Simulation summary

Task: estimate the r²SCAN result for heavily doped InGaZnO4 (R3m) in which 1.4×10²¹ niobium atoms per cm³ replace 11.1% of the gallium atoms (crystal with Ga and Zn in separate layers, periodic array of neutral dopants, at the undoped r2SCAN lattice, site symmetry m, no spin-orbit coupling) (remark: not checked against measurements; another form is close in energy, and other methods may prefer it).
Answer: E_V(doped) − E_V(undoped) with the host cores aligned -0.059 eV, spectral weight P_Km(k) of the valence band edge state 96 %, fraction of the valence band edge state on niobium 0.3 %, VB edge exchange splitting (minority spin minus majority spin) 0.008 eV, change in CBM energy due to doping, with the host atom cores as reference 0.051 eV and unfolded weight at the conduction band edge E_c 96 %

Task: estimate the transition-state theory on CCSD(T)//PBE0-D3(BJ) with Lindemann falloff result for the gas-phase reaction cyclo[CH2CH2CH2CH2CH2CH2CH2CH2] → cyclo[CH2CH2CH2CH2CH2CH2CHCH] + H2 (remark: the same calculation in ωB97M-V missed its lab check on main-group rates).
Answer: log₁₀ of the unimolecular rate constant k_uni (s⁻¹) at 300 °C in 100 Pa of N2 -29.7

Q: What does detailed balance with unit sticking on optB88-vdW//rev-vdW-DF2 give for MoOCl(ads) on Mo3Si(110) with Si termination (remark: the same calculation in rev-vdW-DF2 missed its lab check on binding energies)?
A: The log10 of the desorption rate constant in s⁻¹ at 200 °C is -35.0, the log10 of the desorption rate constant in s⁻¹ at 300 °C is -25.7 and the log10 of the desorption rate constant in s⁻¹ at 400 °C is -19.2.

Task: estimate the LDA result for charge-compensated Gd-doped tetragonal Hf0.5Zr0.5O2 (P42/nmc) with Gd on 12.5% of cation sites and vacancies on 3.12% of O sites (clamped to the polar phase's (111) plane at +2% biaxial strain, in its own lowest orientation, one quasi-random Hf14Zr14Gd4O62 cell) (remark: the same calculation in r2SCAN+rVV10 missed its lab check; the tetragonal cell is distorted, and is tetragonal only on average; linear only in small fields).
Answer: mean static dielectric constant at fixed strain 35.9, static permittivity normal to the film at fixed strain, with its fourfold axis at about 55° to the film's normal 27.3, lowest eigenvalue of the clamped static dielectric tensor 26.4, middle eigenvalue of the static dielectric tensor at fixed strain 35.4 and highest principal static relative permittivity at constant strain 45.8

Q: What does r2SCAN-D4//ωB97X-D3(BJ) give for gaseous CrO2F2 (name: difluorodioxochromium) (remark: not checked against measurements; the double hybrid and the other functionals disagree)?
A: The vertical IE is 12.61 eV, the adiabatic ionization energy (AIE) is 12.18 eV, the electron affinity (vertical) is 2.39 eV, the AEA is 3.15 eV and the vertical electron detachment energy of the anion is 3.56 eV.

Task: estimate the PBE0-D3(BJ)//ωB97X-D3(BJ) result for the gas-phase abstraction Rh(Me-amd)(CO)2 + H → Rh(CH3NC(CH3)NCH2)(CO)2 + H2 (Me-amd: N,N'-dimethylacetamidinate) (remark: the same calculation in ωB97M-V missed its lab check on activation energies).
Answer: enthalpic barrier at 298 K from infinitely separated reactants along the doublet reaction path -3.5 kJ/mol

Q: What does PBEsol + dilute-defect thermodynamics give for Al vacancy in Al3Hf in I4/mmm (the 2b Al site, D022 structure) (remark: not checked against measurements)?
A: The effective defect formation energy in the stoichiometric compound at low temperature is 2.22 eV.

Q: What does r2SCAN + dilute-defect thermodynamics with r2SCAN vibrations give for interstitial Rh in Rh2Si in Pnma (Rh-Rh dumbbell on Rh's site, oriented about ⟨010⟩) (remark: not checked against measurements)?
A: The log10 of the equilibrium defect concentration per lattice site at 400 °C in the stoichiometric crystal is -28.0, the log₁₀ of the thermal-equilibrium defect concentration per lattice site at 400 °C for an 0.2 at.% Rh excess is -25.4 and the log₁₀ of the thermal-equilibrium defect concentration per lattice site at 400 °C for an 0.2 at.% Si excess is -33.2.

Task: estimate the scalar-relativistic r2SCAN result for an isolated neutral Pt–Pb atom pair (lowest electronic state found, positive if the Pb end is positive).
Answer: electric dipole moment at an internuclear distance of 1 Å 1.21 D, electric dipole moment at an internuclear distance of 1.1 Å 0.82 D, electric dipole moment at an internuclear distance of 1.2 Å 1.04 D, electric dipole moment at an internuclear distance of 1.3 Å 1.06 D, electric dipole moment at an internuclear distance of 1.4 Å 1.18 D and electric dipole moment at an internuclear distance of 1.5 Å 1.18 D

Q: What does r2SCAN on HSE06 geometries give for N on O's site next to a vacancy of Zn in wurtzite ZnO in P63mc (charge +1, spin 1, about C1 symmetry, nucleus: O with 4 Zn at 1.93 to 2.00 Å, 3.18 Å from the atom with the most spin)?
A: The quadrupolar coupling constant χ of oxygen-17 is -0.59 MHz and the net unpaired spin inside the atomic Voronoi polyhedron is 0.018 electrons.

Q: What does LDA give for Lu-substituted wurtzite AlN (16.7% cation-site substitution) (stress-free, one quasi-random Al40Lu8N48 cell, uniform polarization reversal through the layered hexagonal structure) (remark: the same calculation in r2SCAN+rVV10 missed its lab check; real films switch at far lower fields)?
A: The intrinsic coercive field for forward switching, from the steepest slope of the energy path is 21.3 MV/cm and the intrinsic coercive field from the maximum slope of the switching path, backward is 21.6 MV/cm.

Task: estimate the r2SCAN + transition-state theory with r2SCAN vibrations result for Si vacancy in W5Si3 in I4/mcm (remark: this method missed its lab check on diffusion in compounds).
Answer: log10(D_defect,c / cm² s⁻¹) at 300 °C -13.1

Task: estimate the PBEsol ΔSCF on r2SCAN geometries result for a N–Si defect pair (NGe–SiGe) in Ge (at the measured lattice, charge -1, atom: N with 1 Si at 1.77 Å and 2 Ge at 1.97 to 1.98 Å, part of the defect) (remark: such values missed their lab check; one k-point can split like atoms by about 0.3 eV).
Answer: N 1s BE shift referenced to the nitrogen-on-germanium defect with charge -1 0.14 eV

Task: estimate the r²SCAN result for an O vacancy near the interface of amorphous Al2O3 on amorphous InGaZnO4 (2.5 Å into the amorphous InGaZnO4 from interface 2, at a site bonded to 1 Ga + 2 In + 1 Zn, Fermi level at the VBM of amorphous InGaZnO4, against O2 molecules) (remark: one site in one model; a nearby site is lower; a lower state of another sort isn't counted; not checked against measurements).
Answer: defect formation energy in charge state +1 3.32 eV

Q: What does ωB97X-D3(BJ) give for gaseous Ge(O)Me⁺ (singlet, cation of: methyloxogermanium)?
A: The zero point energy (ZPE) is 1.073 eV, the lowest vibrational frequency in the harmonic approximation is 162 1/cm and the max. harmonic vib. freq. is 3178 1/cm.

Task: estimate the r2SCAN+rVV10 result for Ta_3 cluster on the clean m-HfO2(-111) surface (lowest heaped or upright form).
Answer: smallest Ta-Ta separation within the cluster 2.53 Å, d_min(O_surf) 2.06 Å, Bader net charge on the supported cluster (positive = electron-deficient) 0.77 e, total Hirshfeld spin moment of the cluster 0.7 μB and cluster–substrate binding energy excluding the relaxation of the detached cluster (positive = bound) 5.30 eV

Q: What does r2SCAN ΔSCF on r2SCAN+rVV10 geometries give for a Cl atom (in ClMoO2; bonded to Mo) of the adsorbed product of the step Si-H* + MoO2Cl2 → Si-MoO2Cl* + HCl on hydrogen-passivated Si(111) surface with one H per outermost Si atom (coverage 0.87 per nm²) (remark: not checked against measurements; the product may have lower forms)?
A: The initial-state contribution to the Cl 2p3/2 core-level shift relative to Cl bonded to Mo in gas-phase MoO2Cl2 is -0.60 eV.

Q: What does r²SCAN give for an O atom (bonded to 2 In and 1 Zn; to 3 In and 1 Zn without the defect; 3.91 Å from the defect) at an O vacancy (charge +2; the missing O was bonded to 3 In and 1 Zn; nearest metals In at 2.1 Å, Zn at 2.5 Å, In at 2.6 Å, In at 2.6 Å and In at 3.5 Å) in amorphous InZnO_x (In/Zn = 1/1) (remark: not checked against measurements; a learned potential made the glass; includes a lasting rearrangement of the glass; without the cell's charged background, about 0.2 eV higher per unit of positive charge; with the core hole its sign may differ)?
A: The initial-state contribution to the O 1s binding energy shift from the average over O atoms in the defect-free film is -0.69 eV and the defect-induced initial-state shift in the O 1s binding energy of the same atom is -0.46 eV.

Task: estimate the ωB97X-D3(BJ) result for gaseous V(NH2)2⁺ (triplet, cation of: diamidovanadium).
Answer: V–N distance (center to ligand) 1.797 Å and angle N-V-N 108 degrees

Task: estimate the r2SCAN+rVV10 result for tetragonal BaTiO3 with La replacing Ba at the 180° domain wall on (100) (with a and b clamped to SrTiO3, charge +1, defect at (0, 0, 0) of the non-polar parent's cell, one defect per 65 Å² of wall, wall moving held flat) (remark: not checked against measurements; the defect partly reverses its neighbours; uncorrected for its images' field, which can attract the wall).
Answer: activation energy of the single wall step that crosses the defect, taken in the easier direction 0.203 eV, energy barrier for the domain wall to step through the defect in the harder direction 0.289 eV, overall migration barrier of the domain wall past the defect in the easier direction 0.297 eV and overall DW propagation barrier across the defect site (harder direction) 0.297 eV

Q: What does r2SCAN+rVV10//rev-vdW-DF2 give for the reaction CHCN* → CH* + CN* on Si-terminated NiSi2(111) (remark: not checked against measurements)?
A: The reaction energy with each species adsorbed separately is 1.02 eV.

Task: estimate the RPBE on r2SCAN+rVV10 geometries result for isolated Nb atom on a suspended pristine 1T-SnS2 monolayer (remark: the same calculation in r2SCAN+rVV10 missed its lab check; may not be converged).
Answer: E_b at the lowest-energy site, relative to the free atom (positive = bound) 7.40 eV and ΔE_TS for atom permeation, referenced to the gas-phase atom -3.70 eV

Task: estimate the r2SCAN with half a core hole result for an O atom (neighbours Zn at 2.00 Å (which has 5 O), Zn at 2.03 Å (4 O), In at 2.11 Å (5 O), In at 2.19 Å (5 O)) in amorphous In-Ga-Zn oxide (In:Ga:Zn = 2:1:1) (defect-free, quenched sample 4, 1 eV broadening, energy scale calibrated to ZnO's measured peak) (remark: such values missed their lab check; a learned potential made the glass).
Answer: O K-edge XANES onset energy at σ = 0.25 Mb 531.18 eV, normalized first moment of the O K-edge XAS spectrum over 528–548 eV 538.80 eV, O K-edge XAS peak position (1st of 5 peaks) 533.3 eV, energy position of oxygen K-edge XANES peak 2 of 5 534.9 eV, photon energy at the 3rd of 5 O K-edge absorption maxima 539.6 eV and energy position of peak 4 of 5 in the O K-edge X-ray absorption near-edge structure 541.1 eV

Q: What does r²SCAN give for an Al–Mg defect pair (AlZn–MgZn) in InGaZnO4 in P2/m (Ga and Zn ordered in rows, charge +1) (remark: such values missed their lab check)?
A: The initial-state O 1s core-level binding energy shift relative to the pristine crystal for an atom 3.3 Å from the defect center is 0.37 eV, the O 1s binding energy shift from the defect-free crystal in the initial-state approximation, for one atom 3.5 Å from the defect centre (lower value of 2 site types at this distance) is 0.02 eV, the O 1s BE(defective) − BE(pristine), initial state only, single atom, higher-valued of 2 kinds of site at 3.5 Å from the defect centre is 0.51 eV and the initial-state O 1s core-level binding energy shift relative to the pristine crystal for an atom 4.8 Å from the defect center is 0.48 eV.